DFT results

At the PBEsol ΔSCF on r²SCAN+rVV10 geometries level, an N atom (in C6H18N3Si; bonded to 2 C and Si; one of 3 alike) of reacted SiH(NMe2)3 (split into C6H18N3Si (on O) and H (on Ru)) on Ru(0001) surface with a 1/4 ML p(2×2) oxygen adlayer in hcp hollow sites (0.99 nm⁻² coverage) (remark: its lab check passed, but had no case like this; other products may be lower; the hole is probably overscreened in this small cell) shows a core-level N 1s binding energy (from the Fermi level, calibrated to one measured line) of 399.01 eV.

According to HSE06 + Boltzmann transport with a constant relaxation time, B1 Cu1 Ir1 (Fdd2) (structure optimized with r2SCAN, axes chosen so that b > a > c) (remark: the same calculation in r2SCAN missed its lab check on Hall coefficients for a constant mean free path) has an ordinary weak-field Hall coefficient at 295 K (negative if electron-like) (field along a) of 4.27 ×10⁻¹⁰ m³/C, an ordinary weak-field Hall coefficient at 295 K (negative if electron-like) (field along b) of -3.74 ×10⁻¹⁰ m³/C, an ordinary weak-field Hall coefficient at 295 K (negative if electron-like) (field along c) of -3.80 ×10⁻¹⁰ m³/C and an ordinary weak-field Hall coefficient at 295 K (negative if electron-like) (averaged over directions) of -1.09 ×10⁻¹⁰ m³/C.

According to rev-vdW-DF2, N2H4(ads) → NH2NH(ads) + H(ads) on Mo(110) at a CH2CHCH2 precoverage of 2.7 nm⁻² (surface cell area 1.12 nm²) has a N-H distance in the transition state (breaking bond) of 1.40 Å, a magnitude of the transition state's imaginary frequency (rigid slab) of 1341 cm-1, a net Bader charge on the adsorbate in the transition state of -0.43 e and a zero-point correction to the forward barrier of -0.22 eV.

According to ωB97M-V//ωB97X-D3(BJ), gaseous PH2(OH) (name: hydroxyphosphine) (remark: not checked against measurements) has a vertical ionization energy of 9.99 eV and an adiabatic ionization energy of 9.18 eV.

According to LAK on r²SCAN geometries, an O atom (bonded to 3 In; 2.89 Å from the defect) at interstitial H (charge -1; as a hydroxyl; nearest metals Zn at 2.4 Å, Ga at 2.9 Å, In at 2.9 Å, In at 2.9 Å and In at 3.0 Å) in amorphous phase of In-Ga-Zn-O with 2:1:1 cation stoichiometry (remark: such values missed their lab check; a learned potential made the glass; it may ionize in a larger cell; metals trap two of the electrons, and in HSE06 such forms are almost never as stable as charge +1) has a quadrupole coupling C_Q of ¹⁷O of 5.93 MHz.

According to LC-ωPBE-D3(BJ)/SMD//B3LYP-D4 with no outer waters, the aqueous conversion of [Mn(NO3)(H2O)5]⁺ (octahedral, sextet, ligand bound by 1 O) to [Mn(NO3)(H2O)4]⁺ (octahedral, sextet, ligand bound by 2 O) (balanced by liquid water; ligand, in any protonation state: nitrate) (remark: not checked against measurements) has a standard Gibbs energy change at 25 °C of -4.1 kJ/mol.

At the r2SCAN level, ZrO2 (polar orthorhombic Pca2₁) doped with Fe on 6.25% of the cation sublattice and charge-balanced by vacancies on 1.56% of O sites (σ = 0, Zr30Fe2O63 SQS (one configuration), monodomain, direction 1 = longest axis, direction 3 = +P defined from the fluorite structure) (remark: not checked against measurements) shows an elastic constant C11 of 323 GPa, an elastic constant C22 of 374 GPa, an elastic constant C33 of 380 GPa, an elastic constant C23 of 128 GPa, an elastic constant C13 of 98 GPa and an elastic constant C12 of 127 GPa.

According to harmonic transition-state theory on r²SCAN+rVV10//rev-vdW-DF2, the surface step Ni(CH2CHCH2)2* + H* → Ni(CH2CHCH2)* + CH3CHCH2* on δ-Ni2Si(100) terminated by Ni, with Miller indices referred to axes b < a < c (remark: the same calculation in rev-vdW-DF2 missed its lab check on barriers; the barrier may be far too high, as the path may not begin at the reactant's lowest pose) has a log10 of the forward rate constant in s⁻¹ (200 °C, per site at unit coverages) of 4.9, a log10 of the forward rate constant in s⁻¹ (300 °C, per site at unit coverages) of 6.3, a log10 of the forward rate constant in s⁻¹ (400 °C, per site at unit coverages) of 7.3 and a log10 of the backward rate constant in s⁻¹ (300 °C, per site at unit coverages) of 0.0.

At the r²SCAN+rVV10 level, the etch step (*N)2SiF2 + HF(g) + H2O(g) → (*N)SiF3 + *NH + H2O(g) (HF breaking the Si-N back bond, with H2O as the proton's relay; once the site has reacted with 1 HF) on amorphous Si3N4 surface terminated with 4.3 NH2 and 4.3 NH per nm² (site: Si, initial bonds: F 1.59 Å, F 1.61 Å, N 1.73 Å, N 1.75 Å, bond broken: 1.73 Å, cell area: 1.16 nm²) (remark: one patch of a glass that a learned potential made; one site of one small amorphous model; the surface is metastable, as it has a lower form) shows a highest occupied level of the slab (before the step, relative to vacuum) of -4.89 eV, a lowest unoccupied level of the slab (before the step, relative to vacuum) of -0.87 eV, a change in the cell's outward dipole (at the transition state, from the surface before the step) of -0.53 e Å and a Hirshfeld charge of the reacting Si atom (at the transition state) of 0.57 e.

According to r²SCAN on r²SCAN+rVV10 geometries, yttrium replacing hafnium paired with a vacancy of oxygen at the 180-degree domain wall on (100) in polar orthorhombic (Pca21) Hf0.5Zr0.5O2 (tetragonal pattern preserved, polar layers aligned, layered cation ordering along c, charge state +1, defect at (0, 0, 0) and (0.25, -0.25, -0.25) in the nonpolar parent cell, 3-fold coordinated O site, one defect per 51 Å² of wall area, wall motion with O remaining inside its cation tetrahedron) (remark: not checked against measurements; depends on the cell's width) has a barrier for the same area of wall without the defect of 0.292 eV.

According to rev-vdW-DF2//r²SCAN+rVV10, the etch step (*Ge)(*Si)SiCl2 + HCl(g) → (*Si)SiCl3 + *GeH (HCl breaking the Si-Ge back bond; once the site has reacted with 1 HCl) on Si0.5Ge0.5(100) (2×1) reconstruction with one Cl on each atom of the dimers (1.22 nm² surface cell) (remark: r2SCAN+rVV10 missed its lab check on barriers; includes the strain of a crowded layer; one random arrangement of the alloy; other bonds change too) has a reverse barrier of 0.71 eV.

According to HSE06 ΔSCF on r²SCAN+rVV10 geometries, a Mo atom (in F5Mo; bonded to 5 F, and to 2 O of the surface) of the adsorbed product of the step MoF6 → MoF5* + F* on bare, unpassivated (-111) surface of the monoclinic polymorph of HfO2 (0.76 nm⁻² coverage) (remark: its lab check passed, but had no case like this; its calibration, in a metal, may not carry over; the product may have lower forms; less sure, as electrons probably drifted into a level that the hole pulls down; functionals disagree widely; less sure for a transition metal in a compound) has a core-level Mo 3d5/2 binding energy (from the vacuum level of the adsorbate-free surface, calibrated to one measured line) of 240.22 eV.

At the PBE0-D3(BJ)//ωB97X-D3(BJ) level, the gas-phase reaction HfCl4 + SiH3OSiOSiH3 → Hf(SiCl(OSiH3)2)Cl3 (second reactant: a molecular model of a twofold Si, which is a silylene; surface modeled: silica) (remark: not checked against measurements) shows a transition-state enthalpy at 298 K (relative to the separated reactants, singlet path, step 1 of 2) of -58.9 kJ/mol.

At the r2SCAN level, diffusion of the Mo vacancy along the coincidence interface of tetragonal MoSi2(110) with Ta-terminated WC-type TaN(0001) (matched at 4:9 surface cells, rotated by 0.1°, TaN strained by 2.8% and 2.5%) (remark: this method missed its lab check; an idealized interface) shows a migration barrier (along [-111]) of 3.87 eV, a migration barrier (in the plane, perpendicular to [-111]) of 3.87 eV, a migration barrier in the easiest direction minus the bulk's of -2.04 eV and a migration barrier in the easiest direction minus the bulk's, plus the segregation energy of -4.43 eV.

According to ωB97X-D3(BJ), gaseous Ta(SiH3)F4⁻ (doublet, anion of: tetrafluoro(silyl)tantalum) has a Hirshfeld charge on the Ta atom of 0.52 e, a Hirshfeld charge on the silyl ligand of -0.27 e, a least positive Hirshfeld charge on one F atom of -0.35 e, a most positive Hirshfeld charge on one F atom of -0.27 e, a Hirshfeld spin population on the Ta atom of 0.76 and a Hirshfeld spin population on the silyl ligand of 0.10.

According to LAK on r²SCAN geometries, an H atom (of a hydroxyl; nearest O at 0.971 and 2.37 Å; its O has Zn at 2.19 Å (which has 4 O), In at 2.20 Å (5 O), In at 2.28 Å (6 O)) at an O vacancy holding two H (charge +2; as one H on metal and a hydroxyl; the missing O was bonded to 1 In and 2 Ga; nearest metals Ga at 1.7 Å, In at 2.2 Å, Ga at 2.5 Å, Zn at 3.0 Å and Ga at 3.5 Å) in amorphous InGaZnO4 with a low mass density of 5.53 g cm⁻³ (remark: such values missed their lab check, which had only other elements; a learned potential made the glass) has a quadrupole coupling C_Q of ²H of 0.287 MHz and a field-gradient asymmetry η of 0.04.

According to r²SCAN+rVV10, a cobalt dopant on a germanium site in rhombohedral GeTe has a unpaired electrons (charge 0) of 3, a unpaired electrons (charge -1) of 2, a unpaired electrons (charge -3) of 0.0, a local moment on the Co atom (charge 0, in its PAW sphere) of 2.35 μB and a local moment on the Co atom (charge -1, in its PAW sphere) of 1.82 μB.

At the optB88-vdW//rev-vdW-DF2 level, the reaction H2* → 2 H* on Si-terminated CoSi2(111) precovered with 8.1 Cl per nm² (1.12 nm² cell) (remark: the same calculation in rev-vdW-DF2 missed its lab check on clean surfaces' barriers; the surface itself rearranges; DFT didn't follow the whole path) shows an activation barrier from the adsorbed reactant of 1.05 eV, a reverse activation barrier from the separately adsorbed products of 1.19 eV and an energy of the transition state relative to the gas-phase reactant of 0.99 eV.

According to detailed balance with unit sticking on RPBE//rev-vdW-DF2, the AlH(N(CH3)2)2 adsorbate on the Al/Rh-terminated RhAl(110) slab (remark: the same calculation in rev-vdW-DF2 missed its lab check on binding energies) has a log10 of the desorption rate constant in s⁻¹ (200 °C) of 0.4, a log10 of the desorption rate constant in s⁻¹ (300 °C) of 3.7 and a log10 of the desorption rate constant in s⁻¹ (400 °C) of 6.0.

At the ωB97M-V//ωB97X-D3(BJ) level, gaseous RuBr(CO)3⁻ (anion of: bromotricarbonylruthenium) shows a ground-state spin multiplicity of 1.

According to transition-state theory on rev-vdW-DF2//r²SCAN+rVV10, benzaldehyde adsorbed on methyl-functionalized amorphous SiO2 (model of SiOCH) with 2.8 Si-CH3/nm² and 1.4 OH/nm² (at a gas pressure of 10 Pa, in a 1.45 nm² simulation cell) (remark: not checked against measurements; a lower, reacted state exists; one patch of a glass that a learned potential made; the slab may have a lower form) has a log10 of the equilibrium fractional coverage by the intact molecule, ignoring reactions (250 °C) of -6.8.

At the r²SCAN+rVV10 with HSE06 band edges level, a germanium dopant on a tellurium site in rhombohedral Sb2Te3 (at the 6c position, 3 × Sb at ⟨d⟩ = 3.00 Å) (remark: a further charge may be stable; this method missed its lab check) shows a highest stable charge of 0.00 e and a lowest stable charge of -2 e.

At the ωB97M-V without VV10//ωB97X-D3(BJ) level, gaseous AuCl(CNMe) (name: chloro(methyl isocyanide)gold) shows a dipole moment of 10.21 D.

According to r²SCAN+rVV10, the reaction Si-O + H2O → Si-OH + H-O of one molecule with one Si-O bond in organosilicate glass (SiCOH) with CH2 as a quarter of its bridges (modelled as Si32C16O48H32) (at one 1.64 Å bond picked as typical, with the attacked Si bonded to 2 O and 2 C, and the leaving O to 2 Si at an angle of 131° to the bond) (remark: the glass is a bond-switching model) has a zero-point correction to the energy of the molecule beside the bond before it reacts (relative to the free gas and the empty glass) of 0.10 eV and a zero-point correction to the reaction energy (from the free gas and the empty glass) of 0.09 eV.

At the ωB97M-V//ωB97X-D3(BJ) level, the gas-phase dissociation SiF(NH2)2⁻ → SiF(NH2)⁻ + NH2 (remark: not checked against measurements) shows a dissociation energy at 0 K of 3.97 eV.

At the ωB97M-V/SMD//B3LYP-D4 with no outer waters level, aqueous [ZnCl4]²⁻ (tetrahedral, singlet) shows a Wiberg bond order from Zn to Cl of 0.21.

At the r²SCAN ΔSCF level, an O atom (bonded to 3 Hf at 2.08 to 2.21 Å; 2.0 Å from the defect's centre; 5.0 Å into the amorphous HfO2 from the electrode's outer plane) at an O vacancy (4.2 Å into the amorphous HfO2 from the electrode's outer plane) in a stack of TiN(001)–amorphous HfO2–TiN(001) junction with O added at an areal density of 5.2 nm⁻² (remark: atoms' shifts narrowly missed their lab check; one small model of the interface; the stack has a lower, rebuilt form; includes a wider rearrangement of the stack; the oxide's binding energies are probably too high) shows a core-level O 1s binding energy (from the Fermi level, calibrated to one measured line) of 530.16 eV.

According to r²SCAN+rVV10, the reaction O-H* + HfCl4 → O-HfCl3* + HCl (first ligand exchange) on GaN(0001), with OH on three in four of the top Ga atoms and H2O on the rest (1.05 nm² surface cell) (remark: other bonds change too; the polar slab has an unscreened field) has a Bader charge of the reacting H atom at the transition state of 0.49 e, a Bader charge of the reacting Hf atom at the transition state of 2.58 e and a Bader charge of the reacting Cl atom at the transition state of -0.56 e.

At the optB88-vdW//rev-vdW-DF2 level, I-covered Rh(111) surface (atomic I adlayer) (surface cell area 1.01 nm²) shows a mean formation energy per adsorbate (1.0 per nm², against I2(g)) of -2.21 eV, a mean formation energy per adsorbate (2.0 per nm², against I2(g)) of -2.20 eV, a mean formation energy per adsorbate (3.0 per nm², against I2(g)) of -2.18 eV, a mean formation energy per adsorbate (4.0 per nm², against I2(g)) of -2.17 eV, a mean formation energy per adsorbate (5.0 per nm², against I2(g)) of -2.06 eV and a mean formation energy per adsorbate (6.0 per nm², against I2(g)) of -1.92 eV.

At the r²SCAN+rVV10//rev-vdW-DF2 level, CO* on NiSi(010) (Ni/Si termination, cell with b < a < c) (remark: the same calculation in rev-vdW-DF2 missed its lab check on binding energies) shows a harmonic free energy of adsorption at 10 Pa (200 °C) of -0.21 eV, a harmonic free energy of adsorption at 10 Pa (300 °C) of 0.01 eV and a harmonic free energy of adsorption at 10 Pa (400 °C) of 0.24 eV.

According to r²SCAN on r²SCAN+rVV10 geometries, a Hf atom (bonded to 3 N and 5 C, and to N of the surface) of intact adsorbed HfCp(NMe2)3 on TiN(100) (clean surface) (0.86 nm⁻² coverage) has a Bader charge of Hf (ground state) of 2.25 e, a Bader charge of Hf (with the core hole, counting its charge) of 1.92 e and an adsorbate's gain of Bader electrons with the core hole (which overstates the charge transfer) of 1.13.

According to PBEsol on HSE06 geometries, a gallium dopant on an indium site paired with a missing indium atom in bixbyite In2O3 (Ia-3) (q = 0, S = 1/2, 6-fold and 6-fold coordinated In sites with mean O–In distances of 2.19 and 2.19 Å, approximate C1 symmetry) has a net spin on all the Ga atoms of 0.00 electrons, a net spin on all the In atoms of 0.00 electrons and a net spin on all the O atoms of 1.00 electrons.